Within r2SCAN+rVV10, one triplet O2 molecule in HfO2 with an amorphous structure (at one cell's bottleneck, centred 1.52 Å from the nearest atom of the undisturbed glass, closest contact O to O 2.11 Å) (remark: a learned potential made the glass; bonds of the glass change; the search can miss sites where the gas takes an electron or reacts; for the intact gas, which may also react with the glass; the gas only turns or shifts at the saddle; the gas is partly an ion, which semilocal DFT favours; some of the gas's spin passes to the glass; a lower path may be missing) is found to have a length of the hop over the barrier of 0.4 Å, a largest net move of an atom of the glass in the hop over the barrier of 0.7 Å, a barrier of that single hop from its shallower side (at coarser settings) of 0.10 eV and a barrier of that single hop from its deeper side (at coarser settings) of 0.17 eV.
Within rev-vdW-DF2, Pt(CH2CHCH2)2 adsorbed on Si-terminated PtSi(011) (axes b < a < c) precovered with 3.8 N(CH3)2 per nm² (1.58 nm² cell) (remark: this method missed its lab check on clean surfaces) is found to have an adsorption energy (negative if bound) of -1.83 eV.
The reaction O-H* + VOCl3 → O-VOCl2* + HCl (first ligand exchange) on hydroxylated (0001) surface of α-Al2O3 with a bridging OH density of 15.3 nm⁻² (1.37 nm² cell) was studied in r2SCAN+rVV10 (remark: this method missed its lab check on barriers; a higher saddle may lie on the way; the saddle covers only a later part of the step), where its activation barrier (from the start of the path) equals 0.29 eV and its transition-state energy (relative to the separated reactants) equals -0.69 eV.
Within PW6B95-D3(BJ)//ωB97X-D3(BJ), the gas-phase ligand exchange GaHF2 + SiH4 → GaH2F + SiH3F (remark: not checked against measurements) is found to have a reaction enthalpy at 298 K of -34.9 kJ/mol.
Within rev-vdW-DF2, N2H4(ads) on PF3-precovered Ir(111) with a PF3 areal density of 2.9 × 10^14 cm⁻² (1.03 nm² cell) is found to have a shortest bond from adsorbate N to surface Ir of 2.14 Å, a N-H bond length within the adsorbate of 1.03 Å and a N-N bond length within the adsorbate of 1.49 Å.
antipolar orthorhombic (Pbca) HfO2 co-doped with 6.25 cat.% Y and 6.25 cat.% Ta (clamped to the polar phase's (001) plane at -2% biaxial strain, in its own lowest orientation, one quasi-random Hf28Y2Ta2O64 cell) was studied in HSE06 on r2SCAN+rVV10 geometries (remark: not checked against measurements), where its calculated band gap (counting any defect levels) equals 5.4 eV.
Within HSE06 (partly with r2SCAN force constants) + T-matrix and Boltzmann transport, interstitial Fe in wurtzite GaN (space group P63mc) (charge +2, 4 unpaired electrons, no free-carrier scattering, 1e20 defects/cm³, averaged over directions) (remark: the same calculation in r2SCAN missed its lab check on dopants that give free carriers; the defect's scattering is probably a little low; leaves out scattering by the defect's spin or reorientation; the force constants are rough) is found to have a lattice thermal conductivity at 200 K of 130 W/(m K), a lattice thermal conductivity at 400 K of 71.2 W/(m K) and a lattice thermal conductivity at 600 K of 52.3 W/(m K).
Within PBEsol ΔSCF on r2SCAN+rVV10 geometries, an O atom (in Cl4MoO; bonded to Mo, and to Ta of the surface) of reacted MoOCl4 (split into Cl4Mo (on N and Ta) and O (on Ta)) on distorted form of the adsorbate-free c-TaN(100) surface (coverage 0.65 per nm²) (remark: its lab check passed, but had no case like this; the thin slab distorts; the surface is metastable, as it has a lower form; the slab is probably too thin, so it may be 0.4 eV off; other products may be lower) is found to have a core-level O 1s binding energy (from the Fermi level, calibrated to one measured line) of 530.41 eV.